Calculated properties

We ran r²SCAN on ordered Mg0.5Zn0.5O (Pna21, no. 33) (at 300 K) and found that its upper cut-off frequency enclosing 50% of the integrated spectral thermal conductivity κ(ω) for 100 nm grains is 97 cm⁻¹ and its upper cut-off frequency enclosing 90% of the integrated spectral thermal conductivity κ(ω) for 100 nm grains is 233 cm⁻¹. When MgCo2SbO6 (R3) (at 600 K) is calculated with r2SCAN+U, the upper cut-off frequency enclosing 50% of the integrated spectral thermal conductivity κ(ω) for 100 nm grains is 99 cm⁻¹ and the upper cut-off frequency enclosing 90% of the integrated spectral thermal conductivity κ(ω) for 100 nm grains is 210 cm⁻¹.